{"formula": "Ga DB backed by three N atoms near the GaN(0001)/Al2SiO5 interface", "case": "0.9 Å into the GaN from interface 1, the Ga face, (0001), of GaN against Al2SiO5, total charge 0, reaction: Ga• + H2 → Ga-H + H", "xc": "HSE06", "remark": "one path at one site in one model; the end was held apart, and is no minimum; the released atom ends up bonded, not free; not checked against measurements", "reverse barrier [eV]": 0.17, "reaction energy (final less initial state) [eV]": 0.43}
{"formula": "H/GaN(0001)", "case": "reaction In(CH3)3(g) + H* → In(CH3)2* + CH4(g) (exchange with a surface group; the molecule's C atom bonds to the surface group's H atom, and the rest of the molecule stays on the surface) at a surface Ga atom, 3/4 ML H, 1.05 nm² supercell", "xc": "rev-vdW-DF2//r2SCAN+rVV10", "remark": "not checked against measurements; other bonds change too; the product isn't quite the equation's", "reverse barrier (from the adsorbed products) [eV]": 1.02}
{"formula": "Si(100)-(2×1), with one Cl on each dimer atom", "case": "etch step (*Ge)SiCl3 + Cl(g) → *Ge• + SiCl4(g) (Cl• breaking the last Si-Ge back bond, from the Si side; once the site has reacted with 2 Cl2; Ge in place of three of the site's Si neighbours), 1.18 nm² cell", "xc": "rev-vdW-DF2//r2SCAN+rVV10", "remark": "r2SCAN+rVV10 missed its lab check on barriers; a lower path may exist; includes the strain of a crowded layer; other bonds change too; semilocal DFT tends to lower or remove radicals' barriers", "reverse barrier (from the adsorbed products) [eV]": 4.38}
{"formula": "N vacancy near the Si3N4/polar-GaN interfaces", "case": "6.0 Å into the GaN from interface 2, the N face, (000-1), of GaN against Si3N4, total charge +1, reaction: the N vacancy + H2 → 2 H on its cations", "xc": "HSE06", "remark": "one path at one site in one model; the H2 is bound to the site; not checked against measurements", "reverse barrier [eV]": 1.86}
{"formula": "bare anatase TiO2(001)", "case": "etch step CHF3(g) → CF2 (near the surface, with no covalent bond to it) + F (on 1 Ti) + H (on 1 O) (CHF3 breaking its C-F bond), 1.28 nm² cell", "xc": "r2SCAN+rVV10", "remark": "not checked against measurements; a higher saddle may lie on the way; the saddle covers only a later part of the step; the saddle covers only part of the step", "reverse barrier [eV]": 0.17}
{"formula": "bare monoclinic HfO2(001)", "case": "etch step Cl2(g) → Cl (on 1 Hf and 1 O) + Cl (on 2 Hf) (Cl2 breaking its Cl-Cl bond), 1.06 nm² cell", "xc": "ωB97M-V//r2SCAN+rVV10", "remark": "not checked against measurements; a barrierless path may exist; a higher saddle may lie on the way; the saddle covers only a later part of the step; the saddle covers only part of the step; the saddle may be that of another motion; the surface is metastable, as it has a lower form", "reverse barrier [eV]": 0.44}
{"formula": "α-cristobalite SiO2(101) with 4.9 single Si-OH groups per nm²", "case": "reaction O-SiH(NMe2)2* + H2O → O-SiH(NMe2)(OH)* + HNMe2 (co-reactant's ligand exchange; following O-H* + SiH(NMe2)3 → O-SiH(NMe2)2* + HNMe2; the grafted Si is bonded to one O of the surface), surface cell area 1.63 nm²", "xc": "ωB97M-V//r2SCAN+rVV10", "remark": "r2SCAN+rVV10 missed its lab check on barriers; a higher saddle may lie on the way; other bonds change too; the by-product is still bonded", "reverse barrier (from the adsorbed products) [eV]": 0.56}
{"formula": "dangling bond of Ge3≡Ge• type near the Ge(001)/GeO2 interface", "case": "1.5 Å into the Ge from interface 2, total charge 0, reaction: Ge• + HF → Ge-F + H", "xc": "r²SCAN", "remark": "one path at one site in one model; the released atom ends up bonded, not free; more than one step, with one saddle converged; not checked against measurements", "reverse barrier [eV]": 0.60}
{"formula": "missing O atom near the interface of a Si4O5N2 film on Si(001)", "case": "0.3 Å into the amorphous Si4O5N2 from interface 1, total charge +1, reaction: Si-H-Si → Si-Si + H on a nearby anion", "xc": "HSE06", "remark": "one path at one site in one model; an end point may not be fully relaxed; more than one step, with one saddle converged; the products have a lower arrangement; not checked against measurements", "reverse barrier [eV]": 0.52}
{"formula": "otherwise hydrogen-terminated Si(110) surface", "case": "reaction Ge2H6(g) → GeH3* + GeH3* (dissociative adsorption; GeH3 goes to the Si atom and GeH3 to the Ge atom) at two bonded surface atoms (bare Si and bare Ge), surface cell area 1.25 nm²", "xc": "HSE06-D3(BJ)//r2SCAN+rVV10", "remark": "r2SCAN+rVV10 missed its lab check on barriers; other bonds change too; the product isn't quite the equation's", "reverse barrier [eV]": 0.98}
{"formula": "C₃≡Si• centre near the nitrided SiO2/4H-SiC interfaces on the polar faces", "case": "0.7 Å into the 4H-SiC from interface 1, the Si face, (0001), of 4H-SiC against nitrided SiO2, total charge +1, reaction: Si-H → bare Si + H in a nearby bond", "xc": "r²SCAN", "remark": "one path at one site in one model; the same calculation in HSE06 missed its lab check", "reverse barrier [eV]": 0.11}
{"formula": "H-covered Si(001)-2×1, with one P atom just under the site", "case": "reaction GeH4(g) + H* → GeH3* + H2(g) (exchange with a surface group; the molecule's Ge atom gives one of its own H atoms to the leaving group, and takes the surface's) at a surface Si atom, 2.36 nm² cell", "xc": "rev-vdW-DF2//r2SCAN+rVV10", "remark": "not checked against measurements; other bonds change too; the product isn't quite the equation's; the saddle covers only part of the step", "reverse barrier (from the adsorbed products) [eV]": 0.96}
{"formula": "uncovered β-Si3N4(0001)", "case": "reaction Hf(NEtMe)4 → Hf(NEtMe)3* + NEtMe* (dissociative adsorption), surface cell area 1.50 nm²", "xc": "ωB97M-V//r2SCAN+rVV10", "remark": "r2SCAN+rVV10 missed its lab check on barriers; other bonds change too", "reverse barrier [eV]": 0.98}
{"formula": "Ge dangling bond back-bonded to three Si atoms near the SiO2/relaxed Si0.75Ge0.25(001) interface", "case": "0.5 Å into the Si0.75Ge0.25 from interface 2, total charge 0, reaction: Ge• + H2 → Ge-H + H", "xc": "RPBE", "remark": "one path at one site in one model; the released atom ends up bonded, not free; the same calculation in HSE06 missed its lab check", "reverse barrier [eV]": 0.74}
{"formula": "Si_3≡Si• defect near the interface of the HfO2/SiO2/Si(001) stack", "case": "0.6 Å into the Si from interface 4, the lower (001) face of Si against SiO2, total charge 0, reaction: Si• + NH3 → Si-NH2 + H", "xc": "HSE06", "remark": "one path at one site in one model; the bonds that change differ from those named; the released atom ends up bonded, not free; the products have a lower arrangement; not checked against measurements", "reverse barrier [eV]": 0.43, "reaction energy (final less initial state) [eV]": 1.06}
{"formula": "unmodified α-Al2O3(0001) surface", "case": "ligand transfer O* + Hhfac → O-H* + hfac*, which hands hfac to a top Al atom (originally bonded to 3 O), surface unit cell of 1.37 nm²", "xc": "rev-vdW-DF2//r2SCAN+rVV10", "remark": "not checked against measurements; a barrierless path may exist; a higher saddle may lie on the way; a lower path may exist; the saddle covers only a later part of the step; the saddle covers only part of the step; the saddle may be that of another motion", "reverse barrier [eV]": 0.04}
{"formula": "AlN(0001) (top-layer Al sites: 75% Al-NH2, 25% Al-NH3)", "case": "etch step *Al + *NH2 + HF(g) + HF(g) → *Al-F + HF(g) + NH3(g) (HF turning NH2 into NH3, with a second HF as the proton's relay), 1.00 nm² supercell", "xc": "HSE06-D3(BJ)//r2SCAN+rVV10", "remark": "not checked against measurements; a higher saddle may lie on the way; the polar slab has an unscreened field; the saddle covers only a later part of the step; the saddle covers only part of the step", "reverse barrier (from the adsorbed products) [eV]": 0.60}
{"formula": "4H-SiC(0001) surface with each topmost Si atom terminated by one H atom", "case": "etch step (*C)2SiF2 + HF(g) + H2O(g) → (*C)SiF3 + *CH + H2O(g) (HF breaking the Si-C back bond, with H2O as the proton's relay; once the site has reacted with 1 HF), 0.98 nm² supercell", "xc": "r2SCAN+rVV10", "remark": "this method missed its lab check on barriers; on the hexagonally stacked one of this polytype's two terraces; other bonds change too", "reverse barrier (from the adsorbed products) [eV]": 2.65}
{"formula": "regular Si-O bonding site near the all-amorphous interface of HfO2 on SiO2", "case": "1.3 Å into the amorphous SiO2 from interface 1, total charge 0, reaction: Si-O + H2 → Si-H + H-O", "xc": "RPBE", "remark": "one path at one site in one model; the products have a lower arrangement; not checked against measurements", "reverse barrier [eV]": 1.00, "reaction energy (final less initial state) [eV]": 2.85}
{"formula": "Ge(100)-2×1 with the dangling bond of every dimer atom saturated by one H", "case": "etch step (*Ge)GeF3 + HCl(g) → *GeH + GeClF3(g) (HCl breaking the last Ge-Ge back bond; once the site has reacted with 2 HF), 1.28 nm² supercell", "xc": "RPBE//r2SCAN+rVV10", "remark": "r2SCAN+rVV10 missed its lab check on barriers; may include the relief of strain in an etched pit; other bonds change too", "reverse barrier (from an intermediate) [eV]": 0.56}
{"formula": "host-network oxygen near the interface of a-InGa3Zn2O8 covered by a-Al2O3", "case": "1.6 Å into the amorphous InGa3Zn2O8 from interface 2, total charge +1, reaction: O-H → H on another O, sought towards the channel's middle", "xc": "HISS", "remark": "one path at one site in one model; the products have a lower arrangement; not checked against measurements", "reverse barrier [eV]": 0.08, "reaction energy (final less initial state) [eV]": 0.61}
{"formula": "O vacancy in the vicinity of the a-InGaZn4O7/a-Al2O3 interface", "case": "2.1 Å into the amorphous Al2O3 from interface 2, total charge +1, reaction: H in the O vacancy → the vacancy + H on a nearby anion", "xc": "r²SCAN", "remark": "one path at one site in one model; not checked against measurements", "reverse barrier [eV]": 1.06}
{"formula": "amorphous InGaZnO4 with 6.9 OH per nm²", "case": "reaction O-H* + O-Hf(NMe2)3* → (O)2Hf(NMe2)2* + HNMe2 (later ligand exchange; following O-H* + Hf(NMe2)4 → O-Hf(NMe2)3* + HNMe2; the grafted Hf is bonded to one O and one OH of the surface), 1.16 nm² cell", "xc": "r2SCAN+rVV10", "remark": "this method missed its lab check on barriers; a lower path may exist; may be largely strain; one patch of a glass that a learned potential made; other bonds change too", "reverse barrier (from the adsorbed products) [eV]": 0.81, "overall barrier (largest rise from any state to a later one, desorption included) [eV]": 0.89}
{"formula": "hydroxyl-covered β-Ga2O3(010) surface bearing 5.8 terminal and 5.8 bridging OH groups nm⁻²", "case": "reaction O-GaMe2* + O → O-GaMe(CH2)* + OH (hydrogen abstraction by a radical; following O-H* + GaMe3 → O-GaMe2* + CH4; the grafted Ga is bonded to one O and one OH of the surface), surface cell area 1.37 nm²", "xc": "HSE06-D3(BJ)//r2SCAN+rVV10", "remark": "not checked against measurements; a spin crossing wasn't calculated; its electronic state is in doubt", "reverse barrier (from the adsorbed products) [eV]": 0.67, "overall barrier (largest rise from any state to a later one, desorption included) [eV]": 0.48}